Relaxed structures from a DFT study of the reaction N-SiMe(NMe2)2* + NH3 → N-SiMe(NH2)(NMe2)* + HNMe2 (co-reactant's ligand exchange; following N-H* + SiMe(NMe2)3 → N-SiMe(NMe2)2* + HNMe2; the grafted Si is bonded to one NH of the surface) on β-Si3N4(0001) with 6.0 NH2 and 6.0 NH per nm²

They can include metastable forms, forms that only their symmetry keeps from distorting, and reference structures, such as a clean host or a free molecule. Many lattices were held, and may come from another functional. Learned potentials proposed many of the starting structures, and made any amorphous part.

A slab (5 C, 62 H, 72 N and 46 Si atoms), relaxed in r2SCAN+rVV10 with the first 60 atoms held:
185
Lattice="13.1581 0 0 -6.5791 11.3953 0 0 0 27.5" pbc="T T F"
H 10.907 0.976 6
H 6.859 1.361 6
H 1.971 1.461 6
H 4.328 4.775 6
H 0.28 5.159 6
H 8.55 5.26 6
H -2.251 8.573 6
H 6.859 8.958 6
H 1.971 9.058 6
H 4.546 1.866 6.36
H -0.657 2.727 6.36
H 9.269 3.005 6.359
H -2.033 5.664 6.36
H 5.922 6.525 6.36
H 2.689 6.803 6.359
H 4.546 9.463 6.36
H -0.657 10.323 6.36
H -3.89 10.602 6.359
N 8.772 0 7.197
Si 10.487 0.212 7.197
Si 7.731 1.379 7.197
Si 1.52 2.207 7.197
N -0.203 2.392 7.197
N 4.609 2.426 7.197
N 8.752 2.779 7.197
N 2.193 3.798 7.197
Si 3.908 4.011 7.197
Si 1.152 5.177 7.197
Si 8.099 6.006 7.197
N -1.97 6.225 7.197
N 6.376 6.191 7.197
N 2.173 6.577 7.197
N -4.386 7.597 7.197
Si -2.672 7.809 7.197
Si 7.731 8.975 7.197
Si 1.52 9.804 7.197
N -0.203 9.989 7.197
N 4.609 10.023 7.197
N -4.406 10.375 7.197
N 4.386 0 8.649
N 10.985 1.02 8.649
N 1.97 1.372 8.649
N 6.783 1.406 8.649
Si 5.059 1.591 8.649
Si -1.152 2.42 8.649
Si 9.251 3.586 8.649
N -2.193 3.799 8.649
N 4.406 4.818 8.649
N 0.203 5.205 8.649
N 8.549 5.171 8.649
Si -1.52 5.389 8.649
Si 5.427 6.218 8.649
Si 2.672 7.384 8.649
N 4.386 7.597 8.649
N -2.173 8.617 8.649
N 1.97 8.969 8.649
N 6.782 9.003 8.649
Si 5.059 9.188 8.649
Si -1.152 10.017 8.649
Si -3.908 11.183 8.649
Si 10.49 0.199 10.1
Si 7.737 1.389 10.104
Si 1.505 2.207 10.101
N -0.218 2.391 10.092
N 4.614 2.413 10.09
N 8.763 2.789 10.091
N 2.192 3.798 10.132
Si 3.913 3.997 10.099
Si 1.16 5.19 10.1
Si 8.086 6.006 10.101
N -1.961 6.213 10.092
N 6.36 6.19 10.094
N 2.18 6.594 10.096
N -4.387 7.598 10.131
Si -2.664 7.798 10.102
Si 7.737 8.988 10.1
Si 1.504 9.8 10.114
N -0.22 9.987 10.098
N 4.614 10.008 10.093
N -4.401 10.389 10.092
N 2.192 11.392 10.137
Si 5.073 1.583 11.547
Si 9.254 3.6 11.549
N 4.382 -0.001 11.637
N 10.992 1 11.552
N 1.946 1.373 11.554
N 6.792 1.429 11.555
Si -1.163 2.406 11.551
N -2.186 3.799 11.636
N 4.409 4.799 11.554
N 0.218 5.226 11.553
N 8.534 5.172 11.552
Si -1.503 5.385 11.552
Si 5.416 6.204 11.555
Si 2.665 7.403 11.556
N 4.384 7.596 11.649
N -2.166 8.598 11.557
N 1.936 8.972 11.585
N 6.793 9.019 11.554
Si 5.073 9.184 11.553
Si -1.164 10.007 11.561
Si -3.913 11.197 11.553
N -0.16 2.419 12.934
N 4.532 2.439 12.921
N 8.779 2.72 12.924
N -2.015 6.246 12.933
N 6.424 6.217 12.935
N 2.198 6.502 12.945
N 4.542 10.047 12.932
N -4.399 10.316 12.934
Si 10.463 0.233 13.013
Si 7.715 1.384 13.028
Si 1.533 2.203 13.018
Si 3.892 4.015 13.01
Si 1.138 5.151 13.017
Si 8.119 5.999 13.016
Si -2.678 7.818 13.017
Si 7.731 8.953 13.01
N -0.173 10.041 12.95
Si 1.518 9.827 13.058
N 8.762 0.013 13.191
N 2.187 3.794 13.185
N 8.773 7.59 13.174
H 4.11 1.804 13.601
H 9.525 2.685 13.618
H -0.504 3.097 13.615
H -2.427 5.613 13.62
H 3 6.365 13.568
H 6.086 6.895 13.62
H 4.114 9.404 13.598
H -3.637 10.269 13.613
H -0.539 10.689 13.649
H 1.934 7.918 14.102
N 10.935 1.123 14.421
N 2.096 1.369 14.421
N 6.718 1.407 14.425
H 5.991 2.113 14.388
N 4.343 4.922 14.41
N 0.122 5.076 14.411
N 8.674 5.166 14.426
N -2.251 8.703 14.435
N 2.002 8.897 14.432
N 6.721 8.898 14.414
H 11.928 1.299 14.513
H 5.328 5.114 14.537
H 6.082 9.676 14.518
H 1.789 0.415 14.558
H 8.338 4.222 14.57
H -0.528 5.832 14.576
H -1.269 8.834 14.651
H 10.568 0.693 15.262
H 7.266 1.53 15.28
H 2.063 1.901 15.28
H 3.911 4.613 15.271
H 0.583 4.778 15.259
H 8.605 5.713 15.275
H -2.752 8.392 15.258
H 7.216 8.713 15.277
H 4.392 9.702 15.633
H 0.052 11.024 15.988
Si 1.779 8.813 16.13
H 1.732 6.321 16.193
H 3.369 6.956 16.26
H 9.491 2.247 16.368
H -1.497 10.313 16.42
C 2.351 7.108 16.634
H 8.911 0.755 16.747
N 0.166 9.045 16.701
C 4.213 9.906 16.688
C -0.438 10.364 16.706
N 8.706 1.757 16.787
N 2.782 10.005 16.942
H 4.727 10.841 16.955
H -1.579 8.044 17.305
H 4.687 9.098 17.273
H -0.084 7.123 17.518
C -0.516 8.123 17.58
H 2.363 6.972 17.719
H -0.389 10.843 17.7
H 8.664 2.021 17.765
C 2.547 10.153 18.374
H -0.483 8.445 18.636
H 1.481 10.253 18.584
H 3.054 11.053 18.747
H 2.936 9.3 18.957

A slab (5 C, 62 H, 72 N and 46 Si atoms), relaxed in r2SCAN+rVV10 with the first 60 atoms held:
185
Lattice="13.1581 0 0 -6.5791 11.3953 0 0 0 27.5" pbc="T T F"
H 10.907 0.976 6
H 6.859 1.361 6
H 1.971 1.461 6
H 4.328 4.775 6
H 0.28 5.159 6
H 8.55 5.26 6
H -2.251 8.573 6
H 6.859 8.958 6
H 1.971 9.058 6
H 4.546 1.866 6.36
H -0.657 2.727 6.36
H 9.269 3.005 6.359
H -2.033 5.664 6.36
H 5.922 6.525 6.36
H 2.689 6.803 6.359
H 4.546 9.463 6.36
H -0.657 10.323 6.36
H -3.89 10.602 6.359
N 8.772 0 7.197
Si 10.487 0.212 7.197
Si 7.731 1.379 7.197
Si 1.52 2.207 7.197
N -0.203 2.392 7.197
N 4.609 2.426 7.197
N 8.752 2.779 7.197
N 2.193 3.798 7.197
Si 3.908 4.011 7.197
Si 1.152 5.177 7.197
Si 8.099 6.006 7.197
N -1.97 6.225 7.197
N 6.376 6.191 7.197
N 2.173 6.577 7.197
N -4.386 7.597 7.197
Si -2.672 7.809 7.197
Si 7.731 8.975 7.197
Si 1.52 9.804 7.197
N -0.203 9.989 7.197
N 4.609 10.023 7.197
N -4.406 10.375 7.197
N 4.386 0 8.649
N 10.985 1.02 8.649
N 1.97 1.372 8.649
N 6.783 1.406 8.649
Si 5.059 1.591 8.649
Si -1.152 2.42 8.649
Si 9.251 3.586 8.649
N -2.193 3.799 8.649
N 4.406 4.818 8.649
N 0.203 5.205 8.649
N 8.549 5.171 8.649
Si -1.52 5.389 8.649
Si 5.427 6.218 8.649
Si 2.672 7.384 8.649
N 4.386 7.597 8.649
N -2.173 8.617 8.649
N 1.97 8.969 8.649
N 6.782 9.003 8.649
Si 5.059 9.188 8.649
Si -1.152 10.017 8.649
Si -3.908 11.183 8.649
Si 10.493 0.2 10.102
Si 7.739 1.39 10.103
Si 1.506 2.208 10.101
N -0.218 2.392 10.092
N 4.618 2.413 10.093
N 8.761 2.791 10.094
N 2.193 3.799 10.133
Si 3.915 3.998 10.101
Si 1.159 5.19 10.101
Si 8.086 6.006 10.102
N -1.962 6.212 10.093
N 6.361 6.19 10.093
N 2.181 6.592 10.093
N -4.386 7.597 10.132
Si -2.665 7.798 10.101
Si 7.738 8.987 10.101
Si 1.504 9.801 10.108
N -0.22 9.989 10.094
N 4.616 10.009 10.094
N -4.4 10.389 10.093
N 2.193 11.393 10.14
N 4.381 0.001 11.64
N 10.995 1.001 11.555
N 1.948 1.374 11.555
N 6.796 1.424 11.558
Si 5.075 1.585 11.554
Si -1.162 2.411 11.552
Si 9.248 3.601 11.556
N -2.192 3.8 11.643
N 4.416 4.798 11.555
N 0.217 5.225 11.556
N 8.53 5.172 11.556
Si -1.504 5.387 11.555
Si 5.419 6.205 11.554
Si 2.67 7.402 11.552
N 4.388 7.595 11.643
N -2.168 8.6 11.555
N 1.941 8.97 11.569
N 6.793 9.019 11.554
Si 5.074 9.182 11.554
Si -1.167 10.008 11.553
Si -3.915 11.198 11.555
N -0.15 2.444 12.928
N 4.557 2.445 12.935
N 8.765 2.718 12.936
N -2.02 6.25 12.935
N 6.421 6.223 12.937
N 2.204 6.502 12.934
N -0.166 10.041 12.931
N 4.546 10.041 12.933
N -4.405 10.321 12.938
Si 10.482 0.229 13.021
Si 7.723 1.366 13.023
Si 1.54 2.209 13.017
Si 3.902 4.019 13.015
Si 1.148 5.155 13.016
Si 8.116 6.007 13.019
Si -2.683 7.823 13.017
Si 7.722 8.96 13.017
Si 1.522 9.809 13.04
N 8.773 0.002 13.208
N 2.198 3.796 13.182
N 8.77 7.598 13.181
H 4.132 1.811 13.614
H 9.523 2.667 13.621
H -0.481 3.138 13.601
H -2.438 5.617 13.62
H 2.996 6.391 13.573
H 6.085 6.909 13.614
H 4.148 9.405 13.623
H -3.647 10.275 13.62
H -0.521 10.7 13.624
H 1.861 7.906 14.186
N 10.973 1.131 14.406
N 6.708 1.321 14.42
N 2.098 1.374 14.422
H 11.948 1.406 14.406
N 4.342 4.927 14.418
N 0.145 5.101 14.419
N 8.674 5.172 14.424
N -2.234 8.72 14.423
N 1.976 8.899 14.421
N 6.711 8.89 14.419
H 6.031 2.066 14.52
H 8.377 4.213 14.543
H 5.321 5.149 14.543
H -0.524 5.848 14.546
H 1.785 0.422 14.557
H -1.247 8.901 14.563
H 6.069 9.661 14.561
H 10.734 0.674 15.28
H 7.165 1.115 15.298
H 2.031 1.907 15.28
H 3.922 4.6 15.279
H 0.628 4.885 15.281
H 8.594 5.696 15.286
H -2.671 8.397 15.277
H 7.207 8.672 15.274
H 8.92 0.002 15.539
Si 2.12 9.142 16.116
H 4.381 8.204 16.2
N 2.598 10.79 16.31
H 3.215 6.928 16.471
H -0.042 1.046 16.599
C 3.442 7.971 16.715
H -1.222 9.694 16.732
H -0.619 7.243 16.756
H -5.801 10.159 16.971
N 0.712 8.869 17.083
H 4.862 10.635 17.055
H 0.061 10.864 17.056
H 1.033 6.799 17.225
H 2.478 11.244 17.204
C -0.307 9.87 17.319
H 11.602 1.552 17.386
C 0.241 7.535 17.384
C 12.491 0.926 17.504
H 3.607 8.042 17.794
C 6.669 10.062 17.833
N 5.524 10.947 17.761
H 6.333 9.023 17.895
H -0.095 1.31 18.355
H -0.08 7.458 18.433
H -0.598 9.885 18.38
H -5.909 10.282 18.735

A slab (5 C, 62 H, 72 N and 46 Si atoms), relaxed in r2SCAN+rVV10 with the first 60 atoms held:
185
Lattice="13.1581 0 0 -6.5791 11.3953 0 0 0 27.5" pbc="T T F"
H 10.907 0.976 6
H 6.859 1.361 6
H 1.971 1.461 6
H 4.328 4.775 6
H 0.28 5.159 6
H 8.55 5.26 6
H -2.251 8.573 6
H 6.859 8.958 6
H 1.971 9.058 6
H 4.546 1.866 6.36
H -0.657 2.727 6.36
H 9.269 3.005 6.359
H -2.033 5.664 6.36
H 5.922 6.525 6.36
H 2.689 6.803 6.359
H 4.546 9.463 6.36
H -0.657 10.323 6.36
H -3.89 10.602 6.359
N 8.772 0 7.197
Si 10.487 0.212 7.197
Si 7.731 1.379 7.197
Si 1.52 2.207 7.197
N -0.203 2.392 7.197
N 4.609 2.426 7.197
N 8.752 2.779 7.197
N 2.193 3.798 7.197
Si 3.908 4.011 7.197
Si 1.152 5.177 7.197
Si 8.099 6.006 7.197
N -1.97 6.225 7.197
N 6.376 6.191 7.197
N 2.173 6.577 7.197
N -4.386 7.597 7.197
Si -2.672 7.809 7.197
Si 7.731 8.975 7.197
Si 1.52 9.804 7.197
N -0.203 9.989 7.197
N 4.609 10.023 7.197
N -4.406 10.375 7.197
N 4.386 0 8.649
N 10.985 1.02 8.649
N 1.97 1.372 8.649
N 6.783 1.406 8.649
Si 5.059 1.591 8.649
Si -1.152 2.42 8.649
Si 9.251 3.586 8.649
N -2.193 3.799 8.649
N 4.406 4.818 8.649
N 0.203 5.205 8.649
N 8.549 5.171 8.649
Si -1.52 5.389 8.649
Si 5.427 6.218 8.649
Si 2.672 7.384 8.649
N 4.386 7.597 8.649
N -2.173 8.617 8.649
N 1.97 8.969 8.649
N 6.782 9.003 8.649
Si 5.059 9.188 8.649
Si -1.152 10.017 8.649
Si -3.908 11.183 8.649
Si 10.493 0.2 10.103
Si 7.74 1.389 10.101
Si 1.505 2.208 10.099
N -0.22 2.39 10.094
N 4.618 2.414 10.091
N 8.763 2.79 10.093
N 2.191 3.799 10.125
Si 3.912 3.998 10.099
Si 1.159 5.19 10.099
Si 8.086 6.006 10.102
N -1.964 6.212 10.094
N 6.361 6.191 10.095
N 2.18 6.593 10.095
N -4.385 7.597 10.132
Si -2.664 7.798 10.101
Si 7.738 8.986 10.1
Si 1.506 9.8 10.111
N -0.218 9.988 10.094
N 4.614 10.007 10.096
N -4.399 10.387 10.091
N 2.194 11.392 10.138
N 1.951 1.374 11.548
Si 5.077 1.587 11.549
Si -3.91 11.201 11.549
N 4.386 0.002 11.637
N 10.99 0.998 11.56
N 6.798 1.423 11.554
Si -1.162 2.406 11.556
Si 9.25 3.6 11.555
N -2.19 3.799 11.647
N 4.412 4.798 11.551
N 0.213 5.224 11.55
N 8.531 5.172 11.555
Si -1.506 5.388 11.556
Si 5.416 6.201 11.556
Si 2.665 7.399 11.559
N -2.163 8.601 11.554
N 1.94 8.969 11.579
N 6.792 9.015 11.553
Si 5.073 9.178 11.555
Si -1.162 10.01 11.554
N 4.384 7.592 11.651
N -0.156 2.418 12.935
N 4.555 2.446 12.927
N 8.771 2.717 12.935
N 6.419 6.21 12.94
N -2.015 6.255 12.942
N 2.186 6.507 12.945
N -0.164 10.045 12.94
N 4.555 10.041 12.937
N -4.402 10.327 12.929
Si 10.478 0.222 13.025
Si 7.725 1.367 13.02
Si 1.539 2.205 13.011
Si 3.895 4.017 13.011
Si 1.141 5.145 13.009
Si 8.114 6.007 13.017
Si -2.686 7.829 13.013
Si 7.729 8.967 13.008
N 2.193 3.793 13.147
Si 1.526 9.811 13.051
N 8.772 0 13.208
N 8.769 7.597 13.174
H 4.123 1.814 13.603
H 9.529 2.669 13.617
H -0.477 3.112 13.614
H -2.451 5.621 13.615
H 2.986 6.376 13.571
H 6.074 6.875 13.632
H -3.647 10.278 13.614
H -0.498 10.746 13.605
H 4.22 9.412 13.665
H 1.831 7.901 14.233
N 10.954 1.116 14.426
N 6.691 1.346 14.4
N 2.112 1.394 14.423
H 6.001 2.087 14.435
N 4.302 4.91 14.424
N 0.15 5.044 14.416
N 8.682 5.175 14.422
N -2.263 8.757 14.406
N 6.747 8.914 14.428
H 11.938 1.35 14.482
H 8.378 4.219 14.549
N 1.946 8.898 14.457
H -1.293 9.026 14.502
H 1.8 0.448 14.594
H 5.274 5.093 14.626
H -0.542 5.767 14.553
H 6.076 9.658 14.572
H 3.754 4.678 15.248
H 10.63 0.711 15.295
H 7.166 1.243 15.285
H 2.099 1.961 15.262
H 0.699 4.879 15.252
H 8.611 5.705 15.28
H -2.64 8.411 15.279
H 7.286 8.744 15.268
H -0.083 7.643 15.64
H 3.99 7.051 15.767
H 8.799 0.334 16.149
Si 2.298 9.21 16.096
H 5.563 7.674 16.237
C 4.502 7.671 16.508
N 3.966 9.02 16.51
H 0.667 10.969 16.506
C 0.062 7.687 16.719
C 1.747 10.894 16.671
H 2.133 5.922 16.924
N 2.328 4.921 17.033
N 1.448 7.99 17.027
H 5.761 9.987 17.023
H -0.225 6.711 17.14
H -0.639 8.434 17.134
H 4.295 10.923 17.341
C 4.717 9.916 17.36
H 1.535 4.516 17.521
H 4.4 7.182 17.495
H 3.113 4.854 17.673
H 1.926 11.015 17.744
H 4.741 9.584 18.414
C 1.663 8.043 18.465
H 2.699 8.309 18.687
H 1.46 7.065 18.924
H 1.008 8.778 18.962

A slab (5 C, 62 H, 72 N and 46 Si atoms), relaxed in r2SCAN+rVV10 with the first 60 atoms held:
185
Lattice="13.1581 0 0 -6.5791 11.3953 0 0 0 27.5" pbc="T T F"
H 10.907 0.976 6
H 6.859 1.361 6
H 1.971 1.461 6
H 4.328 4.775 6
H 0.28 5.159 6
H 8.55 5.26 6
H -2.251 8.573 6
H 6.859 8.958 6
H 1.971 9.058 6
H 4.546 1.866 6.36
H -0.657 2.727 6.36
H 9.269 3.005 6.359
H -2.033 5.664 6.36
H 5.922 6.525 6.36
H 2.689 6.803 6.359
H 4.546 9.463 6.36
H -0.657 10.323 6.36
H -3.89 10.602 6.359
N 8.772 0 7.197
Si 10.487 0.212 7.197
Si 7.731 1.379 7.197
Si 1.52 2.207 7.197
N -0.203 2.392 7.197
N 4.609 2.426 7.197
N 8.752 2.779 7.197
N 2.193 3.798 7.197
Si 3.908 4.011 7.197
Si 1.152 5.177 7.197
Si 8.099 6.006 7.197
N -1.97 6.225 7.197
N 6.376 6.191 7.197
N 2.173 6.577 7.197
N -4.386 7.597 7.197
Si -2.672 7.809 7.197
Si 7.731 8.975 7.197
Si 1.52 9.804 7.197
N -0.203 9.989 7.197
N 4.609 10.023 7.197
N -4.406 10.375 7.197
N 4.386 0 8.649
N 10.985 1.02 8.649
N 1.97 1.372 8.649
N 6.783 1.406 8.649
Si 5.059 1.591 8.649
Si -1.152 2.42 8.649
Si 9.251 3.586 8.649
N -2.193 3.799 8.649
N 4.406 4.818 8.649
N 0.203 5.205 8.649
N 8.549 5.171 8.649
Si -1.52 5.389 8.649
Si 5.427 6.218 8.649
Si 2.672 7.384 8.649
N 4.386 7.597 8.649
N -2.173 8.617 8.649
N 1.97 8.969 8.649
N 6.782 9.003 8.649
Si 5.059 9.188 8.649
Si -1.152 10.017 8.649
Si -3.908 11.183 8.649
Si 10.493 0.2 10.104
Si 7.74 1.388 10.101
Si 1.504 2.209 10.102
N -0.221 2.39 10.095
N 4.618 2.414 10.09
N 8.762 2.789 10.093
N 2.192 3.8 10.136
Si 3.914 3.998 10.102
Si 1.158 5.191 10.101
Si 8.085 6.006 10.101
N -1.963 6.212 10.092
N 6.36 6.189 10.093
N 2.18 6.593 10.095
N -4.386 7.597 10.132
Si -2.664 7.798 10.1
Si 7.738 8.988 10.1
Si 1.506 9.799 10.111
N -0.217 9.988 10.092
N 4.614 10.008 10.096
N -4.4 10.39 10.091
N 2.194 11.391 10.139
Si 5.078 1.584 11.548
Si -3.909 11.203 11.547
N 4.387 0.001 11.63
N 10.991 0.996 11.562
N 1.951 1.378 11.554
N 6.799 1.423 11.554
Si -1.162 2.405 11.558
Si 9.248 3.599 11.555
N -2.192 3.798 11.646
N 4.414 4.795 11.558
N 0.213 5.224 11.554
N 8.528 5.171 11.554
Si -1.509 5.386 11.553
Si 5.415 6.204 11.554
Si 2.666 7.398 11.558
N 4.384 7.593 11.646
N -2.162 8.602 11.55
N 1.937 8.966 11.578
N 6.792 9.021 11.552
Si 5.072 9.181 11.555
Si -1.161 10.011 11.551
N -0.153 2.424 12.936
N 4.546 2.435 12.924
N 8.768 2.716 12.935
N 6.425 6.236 12.931
N -2.043 6.252 12.929
N 2.202 6.493 12.942
N -0.165 10.047 12.937
N 4.553 10.04 12.938
N -4.396 10.326 12.924
Si 10.476 0.221 13.028
Si 7.723 1.365 13.022
Si 1.539 2.202 13.023
Si 3.906 4.012 13.023
Si 1.141 5.145 13.015
Si 8.116 6.014 13.012
Si -2.691 7.835 13.009
Si 7.728 8.974 13.007
Si 1.525 9.808 13.053
N 2.197 3.792 13.205
N 8.767 7.604 13.173
N 2.191 11.393 13.208
H 4.132 1.798 13.605
H 9.525 2.668 13.618
H -0.484 3.112 13.617
H -2.504 5.62 13.588
H 3.003 6.367 13.567
H 6.092 6.924 13.608
H -3.639 10.274 13.609
H -0.5 10.748 13.602
H 4.216 9.412 13.666
H 1.825 7.89 14.209
N 10.946 1.116 14.429
N 6.695 1.334 14.405
N 2.099 1.359 14.421
N 4.39 4.909 14.406
N 0.085 5.093 14.376
N 8.68 5.177 14.415
H -0.651 5.788 14.367
N -2.259 8.757 14.402
N 1.941 8.883 14.445
N 6.749 8.925 14.425
H 11.931 1.339 14.507
H 6.025 2.087 14.484
H 8.379 4.219 14.536
H 5.372 5.149 14.456
H -1.289 9.026 14.497
H 1.793 0.406 14.559
H 6.07 9.658 14.58
H 10.594 0.73 15.295
H 7.168 1.166 15.281
H 2.11 1.884 15.284
H 4.032 4.612 15.309
H 0.529 5.058 15.283
H 8.605 5.701 15.277
H -2.636 8.411 15.275
H 7.275 8.728 15.267
H -0.119 7.61 15.601
H 4.037 7.053 15.651
H 2.088 4.157 15.952
Si 2.284 9.141 16.099
H 8.763 0.258 16.246
H 5.584 7.678 16.195
C 4.517 7.64 16.438
N 3.956 8.979 16.499
H 0.621 10.878 16.525
H 2.25 5.617 16.688
C 0.061 7.587 16.675
C 1.695 10.798 16.72
N 2.439 4.617 16.788
H -0.223 6.591 17.046
N 1.46 7.856 16.957
H 5.725 9.97 17.057
H -0.617 8.315 17.158
H 4.4 7.088 17.386
C 4.685 9.848 17.395
H 4.234 10.842 17.434
H 1.892 4.278 17.571
H 1.841 10.882 17.801
C 1.723 7.77 18.385
H 4.727 9.458 18.427
H 2.764 8.023 18.6
H 1.541 6.751 18.754
H 1.079 8.446 18.974

A slab (5 C, 62 H, 72 N and 46 Si atoms), relaxed in r2SCAN+rVV10 with the first 60 atoms held:
185
Lattice="13.1581 0 0 -6.5791 11.3953 0 0 0 27.5" pbc="T T F"
H 10.907 0.976 6
H 6.859 1.361 6
H 1.971 1.461 6
H 4.328 4.775 6
H 0.28 5.159 6
H 8.55 5.26 6
H -2.251 8.573 6
H 6.859 8.958 6
H 1.971 9.058 6
H 4.546 1.866 6.36
H -0.657 2.727 6.36
H 9.269 3.005 6.359
H -2.033 5.664 6.36
H 5.922 6.525 6.36
H 2.689 6.803 6.359
H 4.546 9.463 6.36
H -0.657 10.323 6.36
H -3.89 10.602 6.359
N 8.772 0 7.197
Si 10.487 0.212 7.197
Si 7.731 1.379 7.197
Si 1.52 2.207 7.197
N -0.203 2.392 7.197
N 4.609 2.426 7.197
N 8.752 2.779 7.197
N 2.193 3.798 7.197
Si 3.908 4.011 7.197
Si 1.152 5.177 7.197
Si 8.099 6.006 7.197
N -1.97 6.225 7.197
N 6.376 6.191 7.197
N 2.173 6.577 7.197
N -4.386 7.597 7.197
Si -2.672 7.809 7.197
Si 7.731 8.975 7.197
Si 1.52 9.804 7.197
N -0.203 9.989 7.197
N 4.609 10.023 7.197
N -4.406 10.375 7.197
N 4.386 0 8.649
N 10.985 1.02 8.649
N 1.97 1.372 8.649
N 6.783 1.406 8.649
Si 5.059 1.591 8.649
Si -1.152 2.42 8.649
Si 9.251 3.586 8.649
N -2.193 3.799 8.649
N 4.406 4.818 8.649
N 0.203 5.205 8.649
N 8.549 5.171 8.649
Si -1.52 5.389 8.649
Si 5.427 6.218 8.649
Si 2.672 7.384 8.649
N 4.386 7.597 8.649
N -2.173 8.617 8.649
N 1.97 8.969 8.649
N 6.782 9.003 8.649
Si 5.059 9.188 8.649
Si -1.152 10.017 8.649
Si -3.908 11.183 8.649
Si 10.493 0.199 10.103
Si 7.74 1.389 10.101
Si 1.504 2.209 10.099
N -0.22 2.391 10.092
N 4.618 2.413 10.092
N 8.762 2.79 10.092
N 2.192 3.8 10.13
Si 3.914 3.997 10.1
Si 1.159 5.192 10.101
Si 8.085 6.007 10.101
N -1.961 6.213 10.093
N 6.359 6.189 10.095
N 2.181 6.594 10.097
N -4.385 7.597 10.131
Si -2.664 7.798 10.1
Si 7.738 8.986 10.1
Si 1.507 9.8 10.113
N -0.217 9.988 10.093
N 4.615 10.007 10.097
N -4.4 10.388 10.091
N 2.194 11.392 10.137
Si 5.078 1.582 11.548
Si -3.91 11.2 11.548
N 4.386 0 11.633
N 10.993 0.997 11.559
N 1.948 1.374 11.551
N 6.799 1.425 11.556
Si -1.168 2.409 11.551
Si 9.25 3.603 11.551
N -2.192 3.802 11.637
N 4.415 4.793 11.558
N 0.216 5.225 11.555
N 8.527 5.172 11.555
Si -1.504 5.389 11.554
Si 5.416 6.202 11.557
Si 2.666 7.401 11.561
N 4.385 7.592 11.649
N -2.162 8.599 11.553
N 1.938 8.969 11.582
N 6.794 9.017 11.553
Si 5.073 9.179 11.557
Si -1.162 10.008 11.552
N -0.163 2.437 12.928
N 4.544 2.431 12.928
N 8.778 2.718 12.93
N 6.419 6.22 12.941
N -2.021 6.25 12.938
N 2.196 6.501 12.943
N 4.555 10.039 12.938
N -0.164 10.05 12.936
N -4.395 10.326 12.928
Si 10.48 0.222 13.026
Si 7.734 1.369 13.016
Si 1.527 2.207 13.009
Si 3.896 4.008 13.013
Si 1.145 5.148 13.016
Si 8.115 6.008 13.017
Si -2.685 7.826 13.012
Si 7.731 8.968 13.009
Si 1.526 9.811 13.059
N 8.775 0 13.201
N 2.194 3.789 13.173
N 8.77 7.597 13.17
H 4.132 1.798 13.613
H 9.536 2.67 13.613
H -0.49 3.127 13.607
H -2.461 5.617 13.609
H 2.98 6.399 13.591
H 6.086 6.906 13.62
H -3.639 10.273 13.614
H -0.509 10.735 13.61
H 4.221 9.415 13.671
H 1.787 7.917 14.274
N 10.956 1.119 14.423
N 2.035 1.36 14.433
N 6.718 1.372 14.413
H 6.05 2.133 14.448
N 4.35 4.891 14.424
N 0.138 5.073 14.415
N 8.683 5.175 14.419
N -2.259 8.748 14.405
N 6.752 8.916 14.425
H 1.673 0.416 14.514
H 11.939 1.357 14.478
H 8.386 4.217 14.547
H 5.333 5.112 14.524
H -0.561 5.798 14.507
N 1.929 8.912 14.471
H -1.29 9.017 14.509
H 6.062 9.639 14.579
H 10.635 0.717 15.294
H 7.231 1.314 15.284
H 1.855 1.888 15.28
H 3.972 4.513 15.285
H 0.65 4.956 15.281
H 8.621 5.701 15.281
H -2.644 8.409 15.277
H 7.271 8.717 15.271
H 5.243 0.328 15.734
H 3.934 7.046 15.715
H -0.117 7.694 15.689
H 3.655 0.565 15.77
H 5.539 7.625 16.144
Si 2.302 9.217 16.118
H 8.853 0.354 16.18
N 4.451 0.367 16.374
C 4.486 7.644 16.444
N 3.982 9.007 16.476
H 0.714 11.018 16.573
H -2.264 10.815 16.716
C 1.796 10.914 16.7
C 0.078 7.661 16.761
N 1.456 8.005 17.033
H 5.8 9.92 17.01
H -0.146 6.644 17.114
H -0.639 8.339 17.264
C 4.756 9.863 17.349
H 4.398 7.143 17.424
H 4.356 10.879 17.358
H 2 11.021 17.771
C 1.762 7.894 18.448
H 4.778 9.502 18.392
H 2.785 8.22 18.647
H 1.668 6.854 18.788
H 1.087 8.504 19.073
